Simulation summary

[DFT (r2SCAN)] hafnium orthosilicate (HfSiO4) (space group I41/amd, #141), Ag diffusing interstitially, path: the lowest for long-range travel along one line, charge 0 (remark: a rival form or path lies close; the supercell may bias an open shell's anisotropy; not checked against measurements): migration energy Em at ΔV/V0 = -1.5% (hydrostatic) = 0.064 eV, migration energy at +2% biaxial strain in the (001) plane = 0.146 eV, lowest migration barrier over all orientations with uniaxial stress along [100] giving -1% strain = 0.103 eV